Computed values

Crystal & Symmetry & Functional & Bulk modulus B0 [GPa] \\
\hline
Cr2Ni3Rh3 & Pmmm & DFT-r2SCAN & 202 \\